Simulation summary

DFT-PBEsol predicts that the band of the symmetric Hf-O stretch of O bonded to C and Hf (mixed with the O-C stretch of CH3 bonded to O; one mode per cell) at the reacting site before the step O-Hf(OMe)3* + H2O → O-Hf(OH)(OMe)2* + MeOH (earlier: Hf(OMe)4 monomer binds at O-H and loses OMe as MeOH) on low-cristobalite SiO2(101) (single-silanol coverage: 4.9 nm⁻²) (lateral cell size 1.6 nm²) (remark: not checked against measurements; less sure, as it couples to atoms that were held) has an infrared intensity (per cell, field normal to the surface) of 20 km/mol.
rev-vdW-DF2 predicts that the band of the skeletal bend at CH bonded to two C and Co (mixed with the antisymmetric Co-C stretch of CH bonded to two C and Co; 2 modes per cell) at the reacting site after the step CoCp(CO)2 → Co(C5H5)(CO)* + CO* on clean Ru(0001) (lateral cell size 1.0 nm²) (remark: not checked against measurements; the product may have lower forms) has an infrared intensity (per cell, field normal to the surface) of 0.8 km/mol.
r²SCAN+rVV10 gives the band of the rock of BH2 bonded to Ge and Si (mixed with the bend of SiH bonded to three Si; one mode per cell) at the reacting site after the step BH3(g) + H* → BH2* + H2(g) (at a surface Ge atom next to Si) on H-terminated Si(001)-(2×1) (lateral cell size 2.4 nm²) (remark: not checked against measurements; the product may have lower forms) an infrared intensity (per cell, field normal to the surface) of 0.1 km/mol.
DFT-PBEsol gives the band of the bend of OH bonded to Al and Hf (one mode per cell) at the reacting site after the step O-H* + HfCl4 → O-HfCl3* + HCl on amorphous Al2O3 slab bearing 7.2 OH per square nanometer of surface (lateral cell size 1.1 nm²) (remark: not checked against measurements; one small patch, and a learned potential made the glass; other bonds also changed, which the equation doesn't show; the product may have lower forms) an infrared intensity (per cell, field normal to the surface) of 26 km/mol.
DFT-PBEsol predicts that the band of the antisymmetric Hf-O stretch of O bonded to three Hf and Mo (mixed with the Mo-O stretch of OH bonded to Hf and Mo; the 3rd highest in wavenumber of 3 such; one mode per cell) at the reacting site after the step O-MoF5* + H2O → O-MoF4(OH)* + HF (earlier: MoF6 binds at O-H and loses F as HF) on hydroxyl-terminated monoclinic HfO2(-111) with 2.3 terminal and 2.3 bridged OH per nm² (lateral cell size 1.3 nm²) (remark: not checked against measurements; other bonds also changed, which the equation doesn't show; the product may have lower forms; less sure, as it couples to atoms that were held; rough, from few k-points) has an infrared intensity (per cell, summed over both in-plane directions) of 180 km/mol.
rev-vdW-DF2 predicts that the band of the skeletal bend at Mo bonded to five F and three Rh (mixed with the Mo-F stretch of F bonded to Mo and Rh; the higher in wavenumber of 2 such; one mode per cell) at the reacting site after the step MoF6 → MoF5* + F* on bare Rh(111) (1.0 nm² cell) (remark: not checked against measurements; the product may have lower forms) has an infrared intensity (per cell, field normal to the surface) of 3.5 km/mol.
r²SCAN+rVV10 predicts that the band of the symmetric Mo-O stretch of O bonded to Mo and Ti (one mode per cell) at the reacting site after the step MoO2Cl* → MoO2* + Cl* (earlier: MoO2Cl2 dissociates at its bond to Cl) on bare anatase TiO2(101) (lateral cell size 1.2 nm²) (remark: not checked against measurements; the product may have lower forms) has an infrared intensity (per cell, field normal to the surface) of 91 km/mol.
rev-vdW-DF2 gives the band of the O-H stretch of hydrogen-bonded OH bonded to two Zr (the higher in wavenumber of 2 such; one mode per cell) at the reacting site after the step O-H* + MoO2Cl2 → O-MoO2Cl* + HCl on hydroxylated monoclinic ZrO2(001) (bridging OH density 7.5 nm⁻²) (lateral cell size 1.1 nm²) (remark: not checked against measurements; the product may have lower forms) an infrared intensity (per cell, field normal to the surface) of 1.6 km/mol.
r²SCAN+rVV10 gives the band of the symmetric C-H stretch of CH2 bonded to C and N (one mode per cell) at the reacting site after the step Si-H* + Hf(NEtMe)4 → Si-Hf(NEtMe)3* + HNEtMe on Si0.5Ge0.5(100)-(2×1) at 1 ML H coverage (one H on each dimer atom) (lateral cell size 1.2 nm²) (remark: not checked against measurements; one random arrangement of the alloy; the product may have lower forms) an infrared intensity (per cell, field normal to the surface) of 11 km/mol.
rev-vdW-DF2 predicts that the band of the symmetric C-H stretch of CH3 bonded to Si (3 modes per cell) at the reacting site after the step O-H* + SiMe3(NMe2) → O-SiMe3* + HNMe2 on (110) face of GaAs whose topmost Ga atoms each carry one OH and whose topmost As atoms each carry one H (lateral cell size 1.4 nm²) (remark: not checked against measurements; the product may have lower forms) has an infrared intensity (per cell, field normal to the surface) of 1.0 km/mol.
HSE06-D3(BJ) gives the band of the bend of NH bonded to two Si (mixed with the antisymmetric Si-N stretch of NH bonded to two Si; 2 modes per cell) at the reacting site after the step O-H* + HfCl4 → O-HfCl3* + HCl on β-Si3N4(0001) with 6.0 OH and 6.0 NH per nm² (1.5 nm² cell) (remark: not checked against measurements; the product may have lower forms) an infrared intensity (per cell, field normal to the surface) of 25 km/mol.
rev-vdW-DF2 predicts that the band of the O-H stretch of OH bonded to Hf and La (one mode per cell) at the reacting site after the step O-HfCl3* + H2O → O-HfCl2(OH)* + HCl (earlier: HfCl4 binds at O-H and loses Cl as HCl) on hydroxylated hexagonal La2O3(0001), with 10.0 OH per nm² (1.2 nm² cell) (remark: not checked against measurements; one of several forms of this termination; the product may have lower forms) has an infrared intensity (per cell, field normal to the surface) of 6.7 km/mol.
DFT-PBEsol gives the band of the In-O stretch of O bonded to Hf and three In (mixed with the In-O stretch of O bonded to Hf and two In; symmetric Hf-Cl stretch of Cl bonded to Hf; one mode per cell) at the reacting site after the step HfCl4 → HfCl3* + Cl* on bare bixbyite In2O3(111) (lateral cell size 1.8 nm²) (remark: not checked against measurements; the product may have lower forms; less sure, as it couples to atoms that were held) an infrared intensity (per cell, field normal to the surface) of 14 km/mol.
rev-vdW-DF2 predicts that the band of the umbrella of CH3 bonded to Ga (2 modes per cell) at the reacting site after the step GaMe3 → GaMe2* + Me* on bare Ir(111) (1.0 nm² cell) (remark: not checked against measurements; the product may have lower forms) has an infrared intensity (per cell, field normal to the surface) of 8.4 km/mol.
r²SCAN+rVV10 predicts that the band of the symmetric Mo-C stretch of CH3 bonded to three Mo (mixed with the rock of CH3 bonded to three Mo; one mode per cell) at the reacting site after the step GaMe3 → GaMe2* + Me* on clean Mo(110) (lateral cell size 1.1 nm²) (remark: not checked against measurements; the product may have lower forms) has an infrared intensity (per cell, field normal to the surface) of 0.1 km/mol.
r²SCAN+rVV10 gives the band of the C-C stretch of CH bonded to two C and W (mixed with the bend of CH bonded to two C and three W; the lower in wavenumber of 2 such; 2 modes per cell) at the reacting site after the step RuCp2 → Ru(C5H5)* + C5H5* on clean W(110) (lateral cell size 1.1 nm²) (remark: not checked against measurements; the product may have lower forms) an infrared intensity (per cell, field normal to the surface) of 2.5 km/mol.